First-principles data

r2SCAN gives trigonal RbPtO₆Cl (space group P312) a volume of 15 Å³ per atom.
TM predicts that AcInSe2 (space group R-3m) has a volume of 33 Å³ per atom.
r2SCAN+SOC gives BaGa (space group C2/m) a volume of 39 Å³ per atom.
r2SCAN+SOC predicts that trigonal TiV₂WN₄ (space group P3m1) has a volume of 9 Å³ per atom.
vdW-DF3-opt1 gives monoclinic K₂HfF₄BrCl (space group Cm) a volume of 20 Å³ per atom.
r2SCAN predicts that cubic ordered Cd₀.₇₅Zn₀.₂₅Te (space group P4̄3m) has a volume of 33 Å³ per atom.
HISS+SOC predicts that Ir2ZnGe (space group P4/mmm) has a volume of 14 Å³ per atom.
MACE-MPA-0 (machine-learned potential) predicts that tetragonal TaVMoRu (space group P4mm) has a volume of 15 Å³ per atom.